RPBE ΔSCF on r²SCAN+rVV10 geometries predicts that a surface Cu atom (bonded to 9 Cu, and to Cl of the adsorbate; level with the adsorbate-free surface's top heavy atom; one of 10 alike) beside reacted SnCl4 (split into Cl2Sn (on Cu) and 2 × Cl (on Cu)) on bare Cu(111) (coverage 1.14 per nm²) (remark: its lab check passed, but had no case like this; other products may be lower) has a Cu 2p3/2 binding energy (referenced to the Fermi level, calibrated to one measured line) of 932.61 eV and a Cu 2p3/2 core-level shift with respect to the substrate line of -0.20 eV.